α-cristobalite SiO2(101) with 4.9 single silanols per nm², O atom (in CrHO3; bonded to Cr; one of 2 alike) of the adsorbed product of the step O-CrO2Cl* + H2O → O-CrO2(OH)* + HCl (earlier: CrO2Cl2 binds at O-H and loses Cl as HCl), coverage 0.61 per nm² | HSE06 ΔSCF on r2SCAN+rVV10 geometries (remark: not checked against measurements; the product may have lower forms; less sure, as electrons probably drifted into a level that the hole pulls down) | EB(O 1s) − EB(O 1s, O bonded to Cr in CrO2Cl2 gas) -1.46 eV
monoclinic gallium oxide, Zn–vacancy complex (Zn_Ga–V_O), charge +1, on the O site with 3 Ga at 1.84 to 1.94 Å and the Ga site with 4 O at 1.84 to 1.87 Å, atom: O with 2 Ga at 1.82 to 1.90 Å and 1 Zn at 1.84 Å, 1.8 Å from the defect | HSE06 ΔSCF on r2SCAN geometries (remark: such values missed their lab check) | O 1s core-level shift relative to the same site in the perfect crystal -0.12 eV | O 1s core-level shift with respect to the site-averaged pristine bulk value 0.01 eV
pristine hexagonal La2O3(0001), surface O atom (bonded to 4 La; 0.7 Å below the adsorbate-free surface's top heavy atom) beside intact adsorbed hexafluoroacetylacetone (enol), θ = 0.83 nm⁻² | PBEsol ΔSCF on r2SCAN+rVV10 geometries (remark: its lab check passed, but had no case like this; the substrate's O line converged slowly; a little less sure, as it converged slowly) | XPS chemical shift of O 1s from the substrate component -0.10 eV
amorphous 1:2:1 indium-gallium-zinc oxide, O atom (neighbours Ga at 1.87 Å (which has 4 O), Zn at 2.08 Å (4 O), In at 2.18 Å (6 O), In at 2.40 Å (6 O); 2.6 Å from the defect) at an O vacancy (charge +2; the missing O was bonded to 1 In and 2 Ga; nearest metals In at 2.4 Å, Ga at 2.4 Å, Zn at 2.7 Å, Zn at 2.8 Å and Zn at 3.0 Å) | HSE06 ΔSCF on r2SCAN geometries (remark: not checked against measurements; a learned potential made the glass; without the cell's charged background, about 0.2 eV higher per unit of positive charge) | ΔEB(O 1s) with respect to the pristine-film O average 0.05 eV
SiO2-on-silicon system with (110) substrate orientation, O atom (bonded to 2 Si at 1.62 to 1.66 Å with an angle of 155°; 2.9 Å from the defect's centre; 0.4 Å into the amorphous SiO2 from the interface) at a Si dangling bond (backed by two O and one Si) with added NH2 (charge 0; 1.7 Å into the amorphous SiO2 from the interface) in a stack | PBEsol ΔSCF on HSE06 geometries (remark: atoms' shifts narrowly missed their lab check; one small model of the interface) | ΔEB(O 1s) relative to the same atom in the defect-free system 0.14 eV | initial-state term of ΔEB(O 1s) relative to the same atom in the defect-free model 0.18 eV | contribution of final-state screening to the oxygen 1s XPS shift compared with the same atom without the defect -0.04 eV
gallium zinc oxide (amorphous, 2 Ga per 1 Zn), O atom (neighbours Ga at 1.87 Å (which has 4 O), Ga at 1.89 Å (4 O), Ga at 2.04 Å (5 O); 3.32 Å from the defect) at an O vacancy with one H 2.5 Å away (charge -1; as H on metal; the missing O was bonded to 2 Ga and 2 Zn; the metals nearest to the vacant site are Zn at 1.6 Å, Ga at 2.1 Å, Ga at 2.2 Å, Zn at 2.4 Å and Ga at 3.6 Å) | HSE06 ΔSCF on r2SCAN geometries (remark: not checked against measurements; a learned potential made the glass; metals trap two of the electrons; without the cell's charged background, about 0.2 eV higher per unit of positive charge) | ΔEB(O 1s) with respect to the pristine-film O average 0.07 eV
indium gallium oxide (amorphous, 1 In per 1 Ga), O atom (of a hydroxyl; neighbours Ga at 1.88 Å (which has 4 O), In at 2.12 Å (6 O); H at 0.994 Å; 0.99 Å from the defect) at interstitial H (charge +1; as a hydroxyl; nearest metals Ga at 2.5 Å, In at 2.7 Å, In at 2.7 Å, Ga at 2.8 Å and In at 3.1 Å) | LAK ΔSCF on r2SCAN geometries (remark: a learned potential made the glass; without the cell's charged background, about 0.2 eV higher per unit of positive charge) | ΔEB(O 1s) with respect to the pristine-film O average 1.04 eV
amorphous 1:3:6 indium-gallium-zinc oxide, O atom (neighbours Zn at 1.89 Å (which has 4 O), Zn at 1.89 Å (4 O), In at 2.02 Å (5 O)), pristine, quenched model 7 | LAK ΔSCF on r2SCAN geometries (remark: not checked against measurements; a learned potential made the glass) | ΔEB(O 1s) with respect to the pristine-film O average -0.66 eV
indium zinc oxide (amorphous, 1 In per 2 Zn), O atom (neighbours Zn at 2.01 Å (which has 4 O), Zn at 2.04 Å (5 O), In at 2.16 Å (6 O), In at 2.17 Å (5 O)), pristine, quenched model 6 | LAK ΔSCF on r2SCAN geometries (remark: not checked against measurements; a learned potential made the glass) | ΔEB(O 1s) with respect to the pristine-film O average -0.22 eV
amorphous In2O3, O atom (of a hydroxyl; neighbours In at 2.17 Å (which has 6 O), In at 2.21 Å (5 O), In at 2.38 Å (6 O); H at 0.971 Å; 0.97 Å from the defect) at interstitial H (charge +1; as a hydroxyl; nearest metals In at 2.7 Å, In at 2.7 Å, In at 2.7 Å, In at 3.2 Å and In at 3.8 Å) | r2SCAN ΔSCF (remark: a learned potential made the glass; the structure isn't a minimum in HSE06; without the cell's charged background, about 0.2 eV higher per unit of positive charge) | ΔEB(O 1s) with respect to the pristine-film O average 2.06 eV
non-crystalline HfO2 layer over a non-crystalline InGaZnO4 underlayer, O atom (bonded to 1 H at 0.99 Å, 1 Zn at 1.99 Å and 1 In at 2.02 Å; bonded to the added H; 2.1 Å into the amorphous InGaZnO4 from the interface) at Si on Ga's site with added H (charge +2; 2.6 Å into the amorphous InGaZnO4 from the interface) in a stack | r2SCAN ΔSCF on HSE06 geometries (remark: atoms' shifts narrowly missed their lab check; one small model of the interface; includes a wider rearrangement of the stack) | ΔEB(O 1s) relative to the same atom in the defect-free system 1.64 eV
amorphous In-Ga oxide (In:Ga = 1:2), O atom (neighbours Ga at 1.80 Å (which has 4 O), Ga at 1.98 Å (5 O), In at 2.29 Å (6 O); 2.59 Å from the defect) at an O vacancy holding one H (charge +1; as H on metal; the missing O was bonded to 1 In and 3 Ga; nearest metals Ga at 1.9 Å, Ga at 1.9 Å, Ga at 2.4 Å, In at 2.7 Å and Ga at 3.2 Å) | r2SCAN ΔSCF (remark: not checked against measurements; a learned potential made the glass; without the cell's charged background, about 0.2 eV higher per unit of positive charge) | ΔEB(O 1s) with respect to the pristine-film O average 0.11 eV